Computed values

Task: estimate the r²SCAN+rVV10 result for ZrNiGe [P4/nmm].
Answer: ΔEf -0.81 eV per atom

As measured, CdTe (cubic, F-43m) has an electron affinity of 4.28 eV.
Q: What does DFT (LDA) give for the (001) surface of CdTe [Pnma] (15.3 Å film)?
A: The EA is 4.47 eV.

Q: What does DFT-HSE06 give for Cd incorporated on the Cu sublattice (Cd_{Cu}) in 3R-LaCuO2 (25% Cd) (remark: doubtful: the cell isn't fully relaxed)?
A: The calculated largest energy gap near the Fermi level is 1.933 eV, the calculated electronic gap between occupied and empty levels is 0.360 eV, the net spin magnetic moment per cell is 1 Bohr magnetons and the largest local spin magnetic moment μ_spin is 0.155 Bohr magnetons.

Q: What does HSE12s give for a (10-10) film of LaRhGa (about 12 Å thick (on the ordered crystal's own axes), with Zr for the outermost La)?
A: The WF is 3.63 eV.

Q: What does vdW-DF2 give for a sheet of Pt3Se4Te2 (remark: doubtful)?
A: The EA is 4.31 eV.

Task: estimate the DFT-PBEsol result for the (010) surface of MgCd2S3 [Cmc21] (10.6 Å film).
Answer: calculated energy band gap 1.98 eV

Task: estimate the DFT-PBEsol result for the (10-10) surface of Rb2AgCoCl6 [P-3m1] (11.8 Å film).
Answer: IP 4.77 eV

Task: estimate the DFT-r2SCAN result for a neutral Fe antisite on the Co site (Fe_{Co}) (site 2 of 2) in Fe5Co3 [P4/mmm, no. 123] (32-atom cell).
Answer: mean outward displacement of first-shell atoms from the defect site 0.009 Å and greatest distance moved by any host atom 0.010 Å

Q: What does DFT-r2SCAN give for the (100) surface of ZrPd2Cu [I4/mmm] (5.9 Å film)?
A: The electronic DOS in a window of about ±0.2 eV centered on the Fermi energy is 1.063 states/eV per atom.

Task: estimate the DFT-r2SCAN result for the (100) surface of AuAsTe [C2/m] (22.9 Å film).
Answer: electronic DOS in a window of about ±0.2 eV centered on the Fermi energy 0.189 states/eV per atom

Task: estimate the DFT-r2SCAN result for the (1 1 0) face of MoRhPt [I4mm, no. 107] (9.7 Å film).
Answer: γ_surf 2.73 J m⁻²

Task: estimate the DFT (LDA) result for a (001) film of Ir2Ni (about 12 Å thick ({110} on the underlying cubic axes)).
Answer: electronic DOS in a window of about ±0.2 eV centered on the Fermi energy 1.522 states/eV per atom

Q: What does r²SCAN+SOC give for Nb incorporated on the W sublattice (Nb_{W}) (next to 9 Al and 3 Cu) in W2AgCuAl8 [P312, no. 149] (1 in 6)?
A: The energy of substitution is -0.56 eV.

Q: What does MACE-MPA-0 (machine-learned potential) give for the (10-10) face of Zr2VC [P6_3/mmc, no. 194] (11.1 Å film) (remark: doubtful: the cell, or its vacuum, may be too small for this result)?
A: The γ_surf is 1.35 J m⁻².

Q: What does DFT-HSE06 give for the (010) surface of Cu7Zn2Ga2 [Imm2] (5.4 Å film)?
A: The WF is 4.32 eV.

Q: What does DFT-PBEsol give for a (110) film of MgZrZn2 (about 9 Å thick, with In for the outermost Mg)?
A: The mean distance to the closest neighbouring atom is 2.805 Å, the z_max − z_min of the atomic positions is 7.122 Å and the separation between a replacement atom and the closest atom in the rest of the thin film is 2.819 Å.

Task: estimate the DFT-HSE06 result for Hf2CSn [R3m, no. 160].
Answer: electronic DOS in a window of about ±0.2 eV centered on the Fermi energy 0.282 states/eV per atom and average Fermi velocity 7.795 10⁵ m/s

Q: What does rev-vdW-DF2 give for the (0 1 0) face of BaAs3 [P2_1/c, no. 14] (11.7 Å film)?
A: The WF is 4.00 eV.

Task: estimate the DFT-HSE06 result for a neutral Na antisite on the Mn site (Na_{Mn}) in Na2MnSnSe4 [P-4, no. 81] (32-atom cell).
Answer: calculated largest energy gap near the Fermi level 1.384 eV, calculated electronic gap between occupied and empty levels 0.822 eV, net spin magnetic moment per cell 4 Bohr magnetons and largest local spin magnetic moment μ_spin 4.494 Bohr magnetons

Task: estimate the DFT-r2SCAN result for the (11-20) surface of WMo2CrN4 [P-6m2] (5.6 Å film).
Answer: WF 4.37 eV

Task: estimate the r²SCAN+SOC result for the (0 0 1) face of TaV5W6 [Immm, no. 71] (13.0 Å film).
Answer: WF 4.86 eV

Q: What does DFT-r2SCAN give for Cl incorporated on the C sublattice (Cl_{C}) (site 1 of 2) in Ta4AlC3 MAX phase (16.7% Cl)?
A: The electronic DOS in a window of about ±0.4 eV centered on the Fermi energy is 0.353 states/eV per atom.

Task: estimate the DFT-PBEsol result for a neutral vacant C site (Va_{C}) in HfRu3C [Pm-3m, no. 221] (40-atom cell, from the pure elements).
Answer: defect formation energy 0.55 eV

Q: What does vdW-DF-C09 give for Ca2AgGaN [P2_1/m, no. 11]?
A: The electronic DOS in a window of about ±0.2 eV centered on the Fermi energy is 0.323 states/eV per atom.